DFT results

When a Si dangling bond bonded to two C atoms and one N atom near the interface between nitrided SiO2 and 4H-SiC(11-20) (0.7 Å deep in the 4H-SiC, measured from interface 1) is calculated with hybrid DFT (HSE06) (remark: one site in one model; this method failed its lab check), the vertical charge transition level (charge +1 to 0) above the valence-band maximum of 4H-SiC is 2.39 eV, the Franck-Condon shift in the final state of the +1 → 0 charge transition is 1.00 eV, the vertical charge transition level (charge 0 to +1) above the valence-band maximum of 4H-SiC is 0.39 eV, the Franck-Condon shift in the final state of the 0 → +1 charge transition is 1.00 eV and the ΔQ between the relaxed geometries of charge states +1 and 0 is 1.9 amu^½ Å.